DFT results

Within ωB97M-V/SMD//B3LYP-D4 with no outer waters, the aqueous conversion of [MoO2(PO4)(OH)(H2O)]²⁻ (distorted octahedral, singlet, ligand bound by 2 phosphoryl O) to [MoO3(HPO4)]²⁻ (tetrahedral, singlet, ligand bound by 1 phosphoryl O, protonated at phosphoryl O) (balanced by liquid water; ligand, in any protonation state: phosphate) (remark: not checked against measurements) is found to have a standard Gibbs energy change at 25 °C of -14.4 kJ/mol.

An O atom (bonded to 3 In and 1 Zn at 1.94 to 2.26 Å) in amorphous In-Zn mixed oxide with a molar In-to-Zn ratio of 2:1 (defect-free, quenched sample 1) was studied in HSE06 on r²SCAN geometries (remark: such values missed their lab check; a learned potential made the glass), where its quadrupole coupling C_Q of ¹⁷O equals 2.78 MHz.

Within DFT-r2SCAN, Rh (Fm-3m) (in tension along [111], other stresses relaxed) (remark: run without spin, though a magnetic state lies lower at the highest stress; past the first instability in r2SCAN) is found to have a lowest phonon frequency (over a small supercell's wavevectors without the translations, negative if imaginary, at 10% tensile strain) of -1.25 THz and a lowest phonon frequency (over a small supercell's wavevectors without the translations, negative if imaginary, at 17.5% tensile strain) of -3.39 THz.

breakdown of CCHCHCC already adsorbed on molybdenum (111) into CHCC* and CHC* was studied in harmonic transition-state theory on rev-vdW-DF2 (remark: this method missed its lab check on barriers; a much lower path may exist), where its log10 of the forward rate constant in s⁻¹ (200 °C) equals 2.0, its log10 of the forward rate constant in s⁻¹ (300 °C) equals 4.1, its log10 of the forward rate constant in s⁻¹ (400 °C) equals 5.5 and its log10 of the backward rate constant in s⁻¹ (300 °C, per site at unit coverages) equals -0.6.

A C atom (in C4F6; bonded to 2 F and 2 C; one of 2 alike) of reacted octafluorocyclobutane (split into C4F6 (on Ti) and 2 × F (on Ti)) on bare (100) face of TiN (coverage 0.86 per nm²) was studied in PBEsol ΔSCF on r²SCAN+rVV10 geometries (remark: not checked against measurements; other products may be lower), where its core-level C 1s binding-energy shift (relative to C bonded to 2 F and 2 C in gaseous C4F8, after adding the adsorbate-free surface's work function) equals -3.21 eV.

loss of a C atom from CCC* to the Ir(111) surface, leaving C2* + C* was studied in harmonic transition-state theory on rev-vdW-DF2 (remark: this method missed its lab check on barriers), where its log10 of the forward rate constant in s⁻¹ (200 °C) equals 2.3, its log10 of the forward rate constant in s⁻¹ (300 °C) equals 4.2, its log10 of the forward rate constant in s⁻¹ (400 °C) equals 5.5 and its log10 of the backward rate constant in s⁻¹ (300 °C, per site at unit coverages) equals 0.5.

Within r²SCAN+rVV10, an (010)-oriented 180° domain boundary in polar orthorhombic HfO2, space group Pca2_1 (with the tetragonal pattern kept and the polar layers shifted by half a cell, at -2% biaxial strain across the polar axis) is found to have a mean bond length of Hf (inside a domain) of 2.125 Å, a mean bond length of Hf (at the wall) of 2.158 Å and a mean bond length of Hf (at the moving wall's transition state) of 2.205 Å.

Within DFT-r2SCAN, interstitial Li in α-quartz SiO2 (P3221) (in its lowest form at each charge) (remark: not checked against measurements) is found to have a relaxation volume (charge +1, Fermi level at the valence band top) of 4.6 Å³, a relaxation volume (charge +1, Fermi level at the conduction band bottom) of 19.5 Å³, a slope of the formation energy with tensile biaxial strain in the (001) plane (charge +1, Fermi level at the valence band top) of -26 meV/%, a slope of the formation energy with tensile strain under uniaxial stress along [100] (charge +1, Fermi level at the valence band top, minimum over orientations) of -17 meV/% and a slope of the formation energy with tensile strain under uniaxial stress along [100] (charge +1, Fermi level at the valence band top, maximum over orientations) of -8 meV/%.

hexagonal Nb5N6 (P6_3/mcm, No. 193) (r2SCAN structure) was studied in PBEsol + Boltzmann transport with a constant relaxation time (remark: the same calculation in r2SCAN missed its lab check on Hall coefficients for a constant mean free path; a component's sign depends on the scattering that is assumed), where its ordinary weak-field Hall coefficient at 295 K (negative if electron-like) (field along a) equals -7.18 ×10⁻¹⁰ m³/C, its ordinary weak-field Hall coefficient at 295 K (negative if electron-like) (field along c) equals -2.85 ×10⁻¹⁰ m³/C and its ordinary weak-field Hall coefficient at 295 K (negative if electron-like) (averaged over directions) equals -5.74 ×10⁻¹⁰ m³/C.

Within r²SCAN+rVV10, the etch step (*N)2SiF2 + COF2(g) → (*N)SiF3 + *N(COF) (COF2 breaking the Si-N back bond; once the site has reacted with 1 HF) on amorphous Si3N4 with 4.3 × 10¹⁴ F/cm² and 4.3 × 10¹⁴ NH/cm² (at the Si that starts bonded to F at 1.58, F at 1.58, N at 1.72 and N at 1.74 Å, whose 1.72 Å bond breaks, 1.16 nm² cell) (remark: its edge-sharing tetrahedra may be unusually reactive; one patch of a glass that a learned potential made; one site of one small amorphous model; the surface is metastable, as it has a lower form) is found to have a length of the new Si-F bond in the product of 1.58 Å and a length of the new N-C bond in the product of 1.37 Å.

Within harmonic transition-state theory on optB88-vdW//rev-vdW-DF2, the reaction MoCp2* + H* → Mo(Cp)* + CpH* on Si-terminated Mo3Si(110) (remark: the same calculation in rev-vdW-DF2 missed its lab check on barriers; the saddle is only one stage's, and another may be higher; DFT didn't follow the whole path) is found to have a log10 of the forward rate constant in s⁻¹ (200 °C, per site at unit coverages) of 7.6, a log10 of the forward rate constant in s⁻¹ (300 °C, per site at unit coverages) of 8.7, a log10 of the forward rate constant in s⁻¹ (400 °C, per site at unit coverages) of 9.4 and a log10 of the backward rate constant in s⁻¹ (300 °C, per site at unit coverages) of -3.6.

Within DFT-PBEsol, Pt cluster with 4 atoms on Pt(111) (lowest form found, unreacted with the surface) (remark: the same calculation in r2SCAN+rVV10 missed its lab check) is found to have a binding energy per atom against isolated adatoms (positive if bound) of 0.46 eV, an energy to detach one atom as an isolated adatom of 0.58 eV, an energy per atom relative to the bulk metal of 0.96 eV and an energy to split into adsorbed clusters of 2 and 2 atoms of 0.99 eV.